Calculated properties

According to PBEsol, neutral interstitial H (H_i) in Ca2ZnN2 in I4/mmm, #139 (25-atom simulation cell, with respect to the elemental phases) has a ΔEf of 0.08 eV.